α-cristobalite SiO2(101) surface with 4.9 single silanol groups per nm², surface O atom (bonded to H and Si, and to Hf of the adsorbate; level with the adsorbate-free surface's top heavy atom) beside the adsorbed product of the step O-H* + HfCp(NMe2)3 → O-Hf(NMe2)3* + CpH, at a coverage of 0.61/nm² | r²SCAN ΔSCF on r²SCAN+rVV10 geometries (remark: its lab check passed, but had no case like this; the product may have lower forms) | core-level O 1s binding energy (from the vacuum level of the adsorbate-free surface, calibrated to one measured line): 538.97 eV | core-level O 1s binding-energy shift (relative to the substrate's own line): 0.99 eV | initial-state part of the O 1s shift (relative to the substrate's own line): 0.86 eV | final-state (screening) part of the O 1s shift (relative to the substrate's own line): 0.13 eV